Calculated properties

r²SCAN+rVV10 with HSE06 band edges run on silver indium telluride (110) (I-42d) covered by niobium nitride (100) (Fm-3m) (remark: this method failed a lab check: a barrier's change between two metals on one substrate) finished: electron Schottky barrier = 0.312 eV, hole Schottky barrier = 0.485 eV
r²SCAN+rVV10 with HSE06 band edges run on RbNdSe2 (10-14) (R-3m) covered by silver (111) (Fm-3m), coincidence cell 2 (remark: this method failed a lab check: a barrier's change between two metals on one substrate; 4f levels left out) finished: electron Schottky barrier = 0.646 eV, hole Schottky barrier = 1.86 eV
r²SCAN+rVV10 with HSE06 band edges run on Pm-3m RuAl(110) on P-3m1 SrMg2As2(0001), fit 3 (remark: this method failed a lab check: a barrier's change between two metals on one substrate) finished: electron Schottky barrier = 0.632 eV, hole Schottky barrier = 1.23 eV
r²SCAN+rVV10 with HSE06 band edges run on Im-3m Ta(110) on R-3m CuGaO2(01-12) (remark: this method failed a lab check: a barrier's change between two metals on one substrate) finished: electron Schottky barrier = 0.904 eV, hole Schottky barrier = 1.54 eV
r²SCAN+rVV10 with HSE06 band edges run on ML tin monosulfide supported on tantalum disulfide (remark: this method failed a lab check: a barrier's change between two contacts, against spectra) finished: electron Schottky barrier = 1.90 eV, hole Schottky barrier = 0.238 eV
r²SCAN with HSE06 band edges run on Er3Si5 deposited on aluminum arsenide (001) (remark: this method failed a lab check: a barrier's change between two contacts on one III–V crystal; this method failed a lab check: a barrier's change between two nitrides or other such compounds on Si or Ge; 4f levels left out) finished: electron Schottky barrier = 0.424 eV, hole Schottky barrier = 1.57 eV
r²SCAN+rVV10 with HSE06 band edges run on ML phosphorene supported on iridium (111) (remark: the sheet didn't stay whole; this method failed a lab check: a barrier's change between two contacts, against spectra) finished: electron Schottky barrier = 0.372 eV, hole Schottky barrier = 1.14 eV
r²SCAN with HSE06 band edges run on gold deposited on gallium phosphide (001) (remark: this method failed a lab check: a barrier's change between two contacts on one III–V crystal; this method failed a lab check: a barrier's change between two nitrides or other such compounds on Si or Ge) finished: electron Schottky barrier = 1.35 eV, hole Schottky barrier = 0.882 eV; vs expt.: Au on GaP: Schottky barrier for electrons 1.3 eV (300 K, n-type, chemically etched surface, I-V), Schottky barrier for holes 0.94 eV (p-type)
r²SCAN with HSE06 band edges run on Sn on Ga2AsSb(001) (remark: this method failed a lab check: a barrier's change between two contacts on one III–V crystal; this method failed a lab check: a barrier's change between two nitrides or other such compounds on Si or Ge) finished: electron Schottky barrier = 0.124 eV, hole Schottky barrier = 0.287 eV
r²SCAN+rVV10 with HSE06 band edges run on ruthenium (0001)/potassium chloride (001) finished: electron Schottky barrier = 2.75 eV
r²SCAN+rVV10 with HSE06 band edges run on SiC2N4 (100) (Pn-3m) covered by titanium carbide (100) (Fm-3m), coincidence cell 2 (remark: this method failed a lab check: a barrier's change between two metals on one substrate) finished: electron Schottky barrier = 2.47 eV, hole Schottky barrier = 3.09 eV
r²SCAN with HSE06 band edges run on potassium deposited on gallium antimonide (110) (remark: this method failed a lab check: a barrier's change between two contacts on one III–V crystal; this method failed a lab check: a barrier's change between two nitrides or other such compounds on Si or Ge) finished: electron Schottky barrier = 0.0468 eV, hole Schottky barrier = 0.491 eV